First-principles data

Task: estimate the r2SCAN ΔSCF on r2SCAN+rVV10 geometries result for a Si atom (in Cl5Si2; bonded to 2 Cl and Si, and to N of the surface) of the adsorbed product of the step N-H* + Si2Cl6 → N-Si(SiCl3)Cl2* + HCl (SiCl3 = trichlorosilyl) on α-cristobalite SiO₂(101) surface with 4.9 NH₂ groups per nm² (coverage 0.61 per nm²) (remark: not checked against measurements; one of several forms of this termination; the surface is metastable, as it has a lower form; the product may have lower forms).
Answer: Si 2p3/2 XPS chemical shift referenced to the Si atom bonded to Si and 3 Cl in the free Si₂Cl₆ molecule -2.11 eV, initial-state Si 2p3/2 CLS vs. Si with 3 Cl and one Si as nearest neighbors in Si₂Cl₆ vapor -1.50 eV and relaxation contribution to the Si 2p3/2 chemical shift, referenced to silicon bonded to 3 Cl and one Si in the free Si₂Cl₆ molecule -0.61 eV

Q: What does rev-vdW-DF2 give for the band of the Hf-O stretch of O bonded to Hf and Mo (mixed with the antisymmetric Hf-O stretch of OH bonded to two Hf; one mode per cell) at the reacting site after the step O-H* + MoO2Cl2 → O-MoO2Cl* + HCl on hydroxylated (001) face of monoclinic-phase HfO₂ with bridge-bonded OH at an areal density of 7.6 nm⁻² (1.1 nm² cell) (remark: the product may have lower forms)?
A: The ⟨d⟩ of the stretching bonds is 2.294 Å.